DFT results

Crystal & Space group & Functional & Mean distance from P to its nearest neighbour [Å] \\
\hline
Li4C2PN3 & Amm2, No. 38 & PBEsol & 1.651 \\